According to r2SCAN, ordered Mg0.5Zn0.5Na2SiSe4 (Amm2) (remark: doubtful) has a direction-averaged hole mass mh (harmonic mean) of 1.071 m₀. At the MACE-MPA-0 (machine-learned potential) level, AlNiLa2O6 (R-3) shows a lowest optical phonon frequency at Γ (imaginary shown as negative) of 59.25 1/cm. According to r2SCAN, hexagonal Gd2O3 (P-3m1) (+1% equibiaxial strain in (10-10)) has a maximum atom-resolved spin moment of 6.752 Bohr magnetons, an energy relative to the unstrained structure of 1.011 meV atom⁻¹ and a direction-averaged in-plane stress σip (positive for tension) of 1.245 GPa. At the PBEsol level, DyAgCu4 (F-43m) (-1% biaxial strain in the (111) plane) (remark: doubtful) shows a density of states within about 0.2 eV of the Fermi energy of 1.435 states/eV per atom and a spin polarisation in the vicinity of the Fermi level of -61.81 %.